First-principles data

amorphous HfO2 with 6.7 OH per nm², H2O adsorbed on a full inhibitor layer of HCOOH (bound by HCOOH + OH* → CHO2* + H2O; 6.7 per nm²), 1.19 nm² cell, gas at 10 Pa by transition-state theory on rev-vdW-DF2//r2SCAN+rVV10 (remark: r2SCAN+rVV10 missed its lab check on layers' densities and losses; one patch of a glass that a learned potential made) -> log₁₀ of the equilibrium fractional surface coverage of the undissociated molecule at 250 °C, reactions excluded -7.0